amorphous In-Ga-Zn oxide (In:Ga:Zn = 5:1:3), In atom (neighbours O at 2.09, 2.12, 2.14, 2.17 and 2.29 Å; nearest metal In at 3.03 Å; 2.27 Å from the defect) at an O vacancy (charge +1; the missing O was bonded to 4 In; nearest metals In at 2.0 Å, In at 2.0 Å, In at 2.3 Å, In at 3.6 Å and In at 3.7 Å) by r²SCAN (remark: a learned potential made the glass; it may ionize in a larger cell; this form is never the stable one in HSE06) -> s contribution to the local spin moment in the PAW sphere 0.012 electrons, l = 1 projected spin population in the atom's PAW augmentation sphere 0.017 electrons, nd↑ − nd↓ in the atom's PAW sphere 0.007 electrons
pair of neutral Co and In atoms in vacuum, lowest potential curve found, separated-atom asymptote set to zero by scalar-relativistic ωB97M-V (remark: not checked against measurements) -> interaction energy ΔE_int at 0.7 Å 612.2 eV, interaction energy ΔE_int at 0.8 Å 372.2 eV, interaction energy ΔE_int at 0.9 Å 236.4 eV, interaction energy ΔE_int at 1 Å 152.3 eV, interaction energy ΔE_int at 1.1 Å 98.52 eV, interaction energy ΔE_int at 1.2 Å 63.83 eV
amorphous InGaZnO4, O atom (bonded to 1 In, 1 Ga and 1 Zn at 1.78 to 2.07 Å), defect-free, quenched sample 1 by r2SCAN with semicore states (remark: such values missed their lab check; a learned potential made the glass) -> ¹⁷O quadrupole coupling constant (C_Q) 5.07 MHz
gaseous PN, name: phosphorus mononitride by ωB97M-V//ωB97X-D3(BJ) -> ground-state spin multiplicity (2S + 1) 1
gaseous GaH2(NMe3), name: dihydrido(trimethylamine)gallium by ωB97X-D3(BJ) -> Hirshfeld charge on Ga 0.05 e, Hirshfeld charge on each terminal H atom bonded to the central Ga -0.16 e, Hirshfeld charge on the trimethylamine ligand 0.27 e, Ga Hirshfeld spin population 0.76, Hirshfeld spin population on each terminal H atom bonded to the central Ga 0.07, Hirshfeld spin population on the trimethylamine ligand 0.1
the gas-phase reaction AlMe2Ph → AlMe2 + Ph by ωB97M-V//PBE0-D3(BJ) in PySCF (remark: not checked against measurements) -> bond strength as the dissociation enthalpy at T = 298 K 402.5 kJ mol⁻¹
bare Mo(110) surface, ordered monolayer of the alcohol C18H38O (R-OH → RO* + ½ H2, R = octadecyl), 1-molecule cell, 4.77 molecules/nm² by BEEF-vdW on rev-vdW-DF2 geometries (remark: not checked against measurements) -> energy of reaction per attached molecule starting from the unfunctionalised substrate and the gas (negative if downhill) -2.53 eV, Φ_bare 4.79 eV
HCl + Si(OH)₃(OB(OH)₂) → BCl(OH)₂ + Si(OH)₄ (in water), 1 M undissociated species in pure water, implicit solvent only by ωB97M-V/C-PCM//B3LYP-D4 (remark: checked against only a few measurements) -> reaction Gibbs energy ΔrG at 25 °C 31.0 kJ mol⁻¹
gas-phase ligand-exchange reaction MoF₅ + AlCl₃ → MoClF₄ + AlCl₂F by PBE0-D3(BJ)//ωB97X-D3(BJ) (remark: not checked against measurements) -> H(products) − H(reactants) at 298 K -26.3 kJ mol⁻¹
additional H atom in a-MoN, in one cell, at the highest saddle of the easiest endless path, with nearby atoms N 1.63, Mo 1.76, Mo 1.95, Mo 2.18 Å away, without zero-point energy by RPBE on rescaled r2SCAN geometries (remark: not checked against measurements; for H in metallic glasses such barriers are mostly above the measured ones; a learned potential made the glass) -> activation energy for permeation per atom relative to H₂ gas 1.18 eV, activation barrier for diffusion 1.33 eV
non-crystalline In–Ga–Zn oxide with [In]:[Ga]:[Zn] = 4:1:1, O atom (bonded to 2 In and 2 Ga; 3.40 Å from the defect) at interstitial H (charge +1; as a hydroxyl; nearest metals In at 2.7 Å, Ga at 2.7 Å, In at 2.7 Å, In at 2.8 Å and In at 2.9 Å) by r²SCAN (remark: such values missed their lab check; a learned potential made the glass) -> ¹⁷O quadrupole coupling constant (C_Q) 2.84 MHz, electric field gradient asymmetry parameter 0.25
Pca2₁ ZrO₂ with 12.5% Ti on the cation sites, (001) film, εxx = εyy = +2%, single SQS cell (Zr₂₈Ti₄O₆₄) by LDA (remark: not checked against measurements) -> a 5.289 Å, b lattice parameter 5.071 Å, c 4.952 Å